r²SCAN+SOC gives electrons in CaPtSi3 [I4mm] (remark: The undoped crystal's own electrons and holes change the coefficient by 10 μV/K or more up to 10²¹ per cm³ at 300 K, up to 10²¹ at 600 K and up to 10²¹ at 900 K, and the second set's often at heavier doping and lower temperature too. Those values hang on the overlap, and on giving electrons and holes the same relaxation time) a largest ratio of power factor to scattering time at 300 K of 0.069 ×10¹⁰ W/(m K² s), a largest ratio of power factor to scattering time at 600 K of 0.30 ×10¹⁰ W/(m K² s) and a largest ratio of power factor to scattering time at 900 K of 0.70 ×10¹⁰ W/(m K² s). r²SCAN+SOC gives electrons in AgS3ScSr [P21/m] (remark: The undoped crystal's own electrons and holes change the coefficient by 10 μV/K or more up to 10¹⁸ per cm³ at 900 K, and the second set's often at heavier doping and lower temperature too. Those values hang on the gap, and on giving electrons and holes the same relaxation time. r2SCAN usually makes a gap too narrow. HSE06 gives these bands a gap of 1.61 eV) a largest ratio of power factor to scattering time at 300 K of 4.3 ×10¹⁰ W/(m K² s), a largest ratio of power factor to scattering time at 600 K of 11 ×10¹⁰ W/(m K² s) and a largest ratio of power factor to scattering time at 900 K of 17 ×10¹⁰ W/(m K² s). HSE06+SOC gives electrons in ZrSe2 [P63mc] a largest ratio of power factor to scattering time at 300 K of 43 ×10¹⁰ W/(m K² s), a largest ratio of power factor to scattering time at 600 K of 83 ×10¹⁰ W/(m K² s) and a largest ratio of power factor to scattering time at 900 K of 120 ×10¹⁰ W/(m K² s). HSE06+SOC predicts that holes in C (carbon) [R-3m] has a largest ratio of power factor to scattering time at 300 K of 8.6 ×10¹⁰ W/(m K² s), a largest ratio of power factor to scattering time at 600 K of 13 ×10¹⁰ W/(m K² s) and a largest ratio of power factor to scattering time at 900 K of 25 ×10¹⁰ W/(m K² s). r²SCAN+SOC predicts that holes in PtP2S6 [C2] (remark: The undoped crystal's own electrons and holes change the coefficient by 10 μV/K or more up to 10¹⁸ per cm³ at 900 K, and the second set's often at heavier doping and lower temperature too. Those values hang on the gap, and on giving electrons and holes the same relaxation time. r2SCAN usually makes a gap too narrow. HSE06 gives these bands a gap of 1.85 eV) has a largest ratio of power factor to scattering time at 300 K of 8.7 ×10¹⁰ W/(m K² s), a largest ratio of power factor to scattering time at 600 K of 20 ×10¹⁰ W/(m K² s) and a largest ratio of power factor to scattering time at 900 K of 26 ×10¹⁰ W/(m K² s). HSE06+SOC predicts that holes in 3R-WS2 [R3m] has a maximum S²σ/τ at 300 K for abs(S) ≥ 100 μV/K of 3.3 ×10¹⁰ W/(m K² s), a maximum S²σ/τ at 600 K for abs(S) ≥ 100 μV/K of 9.4 ×10¹⁰ W/(m K² s) and a maximum S²σ/τ at 900 K for abs(S) ≥ 100 μV/K of 26 ×10¹⁰ W/(m K² s). HSE06+SOC predicts that electrons in PtS8Ti3 [R-3m] has a maximum S²σ/τ at 300 K for abs(S) ≥ 100 μV/K of 8.5 ×10¹⁰ W/(m K² s). HSE06+SOC gives electrons in orthorhombic silver tantalate a largest ratio of power factor to scattering time at 300 K of 25 ×10¹⁰ W/(m K² s), a largest ratio of power factor to scattering time at 600 K of 63 ×10¹⁰ W/(m K² s) and a largest ratio of power factor to scattering time at 900 K of 97 ×10¹⁰ W/(m K² s).